Compound  Symmetry  Theory  Result
Rb<sub>2</sub>CrI<sub>2</sub>Cl<sub>2</sub>  Cmce  r²SCAN+U+rVV10  Cr spin moment magnitude (with SOC) 3.50 μ_B; net spin moment μ<sub>S</sub> from a spin-orbit calculation 4.00 μB per formula unit
Ce2HfNbN5  Cmc21  DFT (r2SCAN)  Ce spin moment magnitude (with SOC) 0.70 μ_B
SrLaCuSbO<sub>6</sub>  Pc  r²SCAN+U  Cu spin moment magnitude (with SOC) 0.72 μ_B
Rb<sub>3</sub>Ac<sub>2</sub>NpS<sub>6</sub>  C2/m  r²SCAN+rVV10  Np spin moment magnitude (with SOC) 3.54 μ_B
Rb<sub>3</sub>Ac<sub>2</sub>NpSe<sub>6</sub>  C2/m  r²SCAN+rVV10  Np spin moment magnitude (with SOC) 3.64 μ_B; net spin moment μ<sub>S</sub> from a spin-orbit calculation 3.88 μB per formula unit
ZnV<sub>2</sub>Te<sub>4</sub>  I4<sub>1</sub>/amd  r²SCAN+rVV10  V spin moment magnitude (with SOC) 2.11 μ_B; net spin moment μ<sub>S</sub> from a spin-orbit calculation 4.10 μB per formula unit
RhPtCu  P3m1  DFT (r2SCAN)  Rh spin moment magnitude (with SOC) 0.32 μ_B; net spin moment μ<sub>S</sub> from a spin-orbit calculation 0.37 μB per formula unit
VCuAu<sub>2</sub>  P4/mmm  DFT (r2SCAN)  V spin moment magnitude (with SOC) 2.00 μ_B